Computed values

We ran r²SCAN on YGa2 on AlGaSb2(110) and found that its interface energy is 0.61 J/m^2.
When rhombohedral Sr₃P₂O₈(0001) grown on orthorhombic YScO₃(110) is calculated with r2SCAN+rVV10, the ideal work of separation (W_sep) is 1.52 J/m^2, the shortest interatomic distance across the interface is 2.34 Å and the interface dipole (ID) is -1.91 eV.
When an orthorhombic V₃B₄(001)/cubic SrTe(100) Schottky contact is calculated with r2SCAN+rVV10 with HSE06 band edges (remark: this method failed a lab check: a barrier's change between two metals on one substrate), the n-type Schottky barrier height is 0.38 eV and the p-type Schottky barrier height is 1.82 eV.
When WSi₂ deposited on Si(100), with interfacial Al is calculated with r2SCAN with HSE06 band edges (remark: this method failed its lab check), the n-type Schottky barrier height is 0.68 eV and the p-type Schottky barrier height is 0.44 eV.
We ran r2SCAN+rVV10 with HSE06 band edges on P63/mmc Cr2AlC(10-10) on F-43m AlSb(110) (remark: this method failed a lab check: a barrier's change between two metals on one substrate) and found that its n-type Schottky barrier height is 0.92 eV and its p-type Schottky barrier height is 0.64 eV.
When YZn deposited on 6H-SiC(0001̄) is calculated with r2SCAN with HSE06 band edges (remark: this method failed its lab check), the n-type Schottky barrier height is 1.97 eV and the p-type Schottky barrier height is 0.94 eV.
We ran r2SCAN+rVV10 on orthorhombic Cr₃C₂(001) grown on cubic AlP(100) and found that its shortest interatomic distance across the interface is 2.25 Å and its interface dipole (ID) is -1.52 eV.
We ran r2SCAN+rVV10 on cubic MgAu(111) grown on orthorhombic BaNb₂O₆(021) (remark: this method failed a lab check: work of separation) and found that its ideal work of separation (W_sep) is 0.86 J/m^2.
We ran r2SCAN+rVV10 with HSE06 band edges on a film of Rh(111) on Li₃PO₄(110) and found that its n-type Schottky barrier height is 4.64 eV.
We ran r²SCAN on LaC₂ deposited on InAs(110) and found that its interface energy is -0.60 J/m^2.
We ran r2SCAN+rVV10 on hexagonal Nb₃Te₄(101̄0) grown on orthorhombic ZrO₂(100) (remark: this method failed a lab check: work of separation) and found that its ideal work of separation (W_sep) is 1.12 J/m^2.
We ran r2SCAN+rVV10 with HSE06 band edges on Au(001) on MgO(001) (rock salt structure) and found that its n-type Schottky barrier height is 4.27 eV.
When tetragonal Zr₃Te(110) grown on cubic Mg₂GeO₄(110) is calculated with r2SCAN+rVV10 (remark: this method failed a lab check: work of separation), the ideal work of separation (W_sep) is 3.32 J/m^2.
We ran a dielectric-dependent hybrid with spin–orbit coupling on the β-(Al₀.₁₂₅Ga₀.₈₇₅)₂O₃/β-Al₀.₅In₀.₅GaO₃ heterojunction, strained to β-Ga₂O₃ (001) and found that its conduction band lineup (β-Al0.5In0.5GaO3 measured from β-(Al0.125Ga0.875)2O3) is -0.221 eV, its theoretical band gap E_g of β-(Al0.125Ga0.875)2O3 is 5.231 eV and its theoretical band gap E_g of β-Al₀.₅In₀.₅GaO₃ is 4.815 eV.
We ran r2SCAN+rVV10 on amorphous SiO2 on Si(001), slab 1 of 3 (remark: an idealized interface; not checked against measurements) and found that its frozen-ion inverse interfacial capacitance is 5.8 m²/F and its EOT adder in the frozen-ion approximation is 2.0 Å.
We ran r2SCAN with HSE06 band edges on the ZrO₂–crystalline TaN interface, with 2 interfacial O atoms per nm² (remark: a learned potential made the glass; doubtful) and found that its p-type Schottky barrier height is 3.334 eV.
We ran a dielectric-dependent hybrid with spin–orbit coupling on the LaScO₃/Sr₀.₅Ca₀.₅Zr₀.₇₅Ti₀.₂₅O₃ heterojunction, strained to Sr₀.₅Ca₀.₅Zr₀.₇₅Ti₀.₂₅O₃ (001) (remark: this method failed a lab check: barrier for electrons) and found that its conduction band lineup (Sr₀.₅Ca₀.₅Zr₀.₇₅Ti₀.₂₅O₃ measured from LaScO₃) is -1.770 eV.
When ScZn deposited on InP(100) is calculated with r2SCAN with HSE06 band edges (remark: this method failed its lab check), the n-type Schottky barrier height is 0.16 eV and the p-type Schottky barrier height is 1.17 eV.
When a HfSeS/WSeS van der Waals heterostructure is calculated with r2SCAN+rVV10, the E_b is 15.51 meV/Å², the interface spacing is 3.375 Å and the interfacial dipole shift is 0.007 eV.
When hexagonal NbAu₂(101̄0) grown on cubic RbCl(100) is calculated with r2SCAN+rVV10, the shortest interatomic distance across the interface is 2.63 Å and the interface dipole (ID) is 2.82 eV.
When Ir substituting for Ni at the NiSi₀.₅Ge₀.₅(010)/Si₀.₅Ge₀.₅(001) interface (1.62 × 10¹⁴ atoms per square centimeter) is calculated with r²SCAN (remark: an idealized interface; this method failed its lab check), the interfacial segregation energy relative to bulk NiSi₀.₅Ge₀.₅ is -0.32 eV.
When tetragonal Ti₅Te₄(110) grown on orthorhombic Zn₂PN₃(100) is calculated with r2SCAN+rVV10 (remark: this method failed a lab check: work of separation), the ideal work of separation (W_sep) is 0.94 J/m^2.
We ran r²SCAN on Ir deposited on InGaAs₂(110) and found that its interface energy is 0.94 J/m^2.
When Pa-3 RuTe2(100) on Fm-3m SrTe(100) is calculated with r2SCAN+rVV10 with HSE06 band edges, the valence band lineup (RuTe₂ measured from SrTe) is 0.05 eV and the conduction band lineup (RuTe₂ measured from SrTe) is -1.44 eV.
We ran r²SCAN on Mg₂Au deposited on ZnO(101̄0) and found that its interface energy is -2.61 J/m^2.
We ran a dielectric-dependent hybrid with spin–orbit coupling on the PbZr₀.₂₅Hf₀.₇₅O₃/LaSc₀.₂₅Lu₀.₇₅O₃ heterojunction, strained to BaSnO₃ (001) and found that its valence band lineup (PbZr₀.₂₅Hf₀.₇₅O₃ measured from LaSc₀.₂₅Lu₀.₇₅O₃) is 0.380 eV, its theoretical band gap E_g of PbZr₀.₂₅Hf₀.₇₅O₃ is 3.365 eV and its theoretical band gap E_g of LaSc₀.₂₅Lu₀.₇₅O₃ is 6.304 eV.
When a film of Zr(0001) on KBr(110) is calculated with r2SCAN+rVV10 with HSE06 band edges, the n-type Schottky barrier height is 0.84 eV.
When F-43m BN(100) on Fm-3m CaSe(100) is calculated with r2SCAN+rVV10 with HSE06 band edges, the valence band lineup (BN measured from CaSe) is -0.61 eV and the conduction band lineup (BN measured from CaSe) is 2.33 eV.
When tetragonal PbTiO₃(100) grown on cubic Cu₂O(110) is calculated with r2SCAN+rVV10, the shortest interatomic distance across the interface is 1.87 Å.
We ran r2SCAN+rVV10 on cubic CoAl(110) grown on hexagonal AcBr₃(101̄1) and found that its shortest interatomic distance across the interface is 2.41 Å and its interface dipole (ID) is 0.10 eV.
When LaCu2 on GaN(10-10) is calculated with r²SCAN, the interface energy is 0.22 J/m^2.
When the ZrO₂–CaIn interface is calculated with r2SCAN with HSE06 band edges (remark: a learned potential made the glass; doubtful), the p-type Schottky barrier height is 4.351 eV.